First-principles data

1. β-silicon nitride (space group P6₃/m), Ge_Si-Hᵢ, charge 0, spin 1/2, about Cs symmetry, nucleus: N with 3 Si at 1.75 to 1.77 Å, 2.47 Å from the atom with the most spin: r2SCAN on HSE06 geometries (remark: this charge is never the stable one) ¹⁴N quadrupole coupling constant e²qQ/h -1.62 MHz, spin density integrated over the atom's Voronoi cell 0.083 electrons